We ran GGA-PBE on the (0001) α-Hf surface (film thickness 22.7 Å) and found that its specific surface energy is 1.72 J/m^2.

We ran GGA-PBEsol on the (11-20) Bi1 Fe1 O3 surface (No. 161) (film thickness 5.5 Å) (remark: not the ground state) and found that its specific surface energy is 0.70 J/m^2.

We ran GGA-PBE on the (010) B2 Fe1 Ni1 surface (No. 31) (film thickness 10.4 Å) (remark: doubtful) and found that its specific surface energy is 2.41 J/m^2.

We ran PET-OMat-S (machine-learned potential) on the (11-20) C1 Cr1 N1 Zr1 surface (No. 156) (film thickness 7.6 Å) and found that its specific surface energy is 1.15 J/m^2.

We ran GGA-PBE on the (11-20) surface of NbMoN2 (P-6m2) (4.3 Å film) (remark: doubtful: it includes the strain energy of another functional's geometry) and found that its specific surface energy is 2.32 J/m^2.

When the (100) surface of TiO2(B) (C2/m) (17.5 Å film) is calculated with SCAN (remark: doubtful: it includes the strain energy of another functional's geometry), the specific surface energy is 0.97 J/m^2. Measurements on TiO2 (rutile, P42/mnm) find a mean surface energy of 2.2 J/m² (calorimetry).

When the (11-20) Cd2 I1 P1 surface (No. 156) (film thickness 4.3 Å) is calculated with GGA-PBEsol, the specific surface energy is 0.22 J/m^2.

We ran GGA-PBE on the (100) ordered Hf0.5Ti0.5O2 surface (No. 5) (film thickness 7.3 Å) and found that its specific surface energy is 0.97 J/m^2.